Calculated properties

Formula	System	Functional	Remark	Result
bare W(110)	tetrakis(dimethylamido)hafnium adsorbed on a full inhibitor layer of iodoethane (bound by EtI → C2H4* + I* + ½ H2; 2.7 per nm²), 1.48 nm² cell	transition-state theory on optB88-vdW//r²SCAN+rVV10	not checked against measurements; with estimated vibrations	activation energy for molecular desorption from the Arrhenius equation at 250 °C 0.84 eV; log10 of the molecular desorption rate constant in s⁻¹ at 150 °C 9.1; log10 of the molecular desorption rate constant in s⁻¹ at 250 °C 11.0; log10 of the molecular desorption rate constant in s⁻¹ at 350 °C 12.3
methylated amorphous SiO<sub>2</sub> with 2.8 Si-CH<sub>3</sub>/nm² and 1.4 OH/nm² (model of SiOCH)	(dimethylamino)trimethylsilane adsorbed, slab cell with a surface area of 1.45 nm²	transition-state theory on r²SCAN+rVV10	not checked against measurements; one patch of a glass that a learned potential made; the slab may have a lower form	activation energy for molecular desorption from the Arrhenius equation at 250 °C 0.74 eV; log10 A (s⁻¹), molecular desorption, 250 °C 18.2; log10 of the molecular desorption rate constant in s⁻¹ at 150 °C 9.3; log10 of the molecular desorption rate constant in s⁻¹ at 250 °C 11.0; log10 of the molecular desorption rate constant in s⁻¹ at 350 °C 12.2; log10 of the molecular desorption rate constant in s⁻¹ at 450 °C 13.0